r2SCAN+rVV10 gives Ir(SO4)2 (space group C2/m) a number of 5d electrons per iridium atom in filled states of 6.8, an occupied Ir 5d band center relative to the valence band maximum of -3.31 eV, a number of 3p electrons per sulfur atom in filled states of 1.3, an occupied S 3p band center relative to the valence band maximum of -7.51 eV, a number of 2p electrons per oxygen atom in filled states of 4.7 and an occupied O 2p band center relative to the valence band maximum of -4.47 eV. r2SCAN+rVV10 gives hexagonal Nb$_4$TiTe$_8$ (space group P6$_3$/mmc, No. 194) a number of 3d electrons per titanium atom in filled states of 2.9, an occupied Ti 3d band centre relative to E$_F$ of -1.96 eV, a number of 4d electrons per niobium atom in filled states of 4.4, an occupied Nb 4d band centre relative to E$_F$ of -2.26 eV, a number of 5s electrons per tellurium atom in filled states of 1.7 and an occupied Te 5s band centre relative to E$_F$ of -11.56 eV. DFT (r2SCAN) gives In3Ga2F9 (space group R-3c) a number of 4p electrons per gallium atom in filled states of 0.6, an occupied Ga 4p band center relative to the valence band maximum of -5.29 eV, a number of 2p electrons per fluorine atom in filled states of 5.6 and an occupied F 2p band center relative to the valence band maximum of -4.02 eV. DFT (r2SCAN) predicts that Ag3AuIn3O8 (space group P-1) has a number of 4d electrons per silver atom in filled states of 9.7, an occupied Ag 4d band center relative to the valence band maximum of -2.79 eV, a number of 5d electrons per gold atom in filled states of 8.6, an occupied Au 5d band center relative to the valence band maximum of -4.91 eV, a number of 5s electrons per indium atom in filled states of 0.6 and an occupied In 5s band center relative to the valence band maximum of -5.46 eV.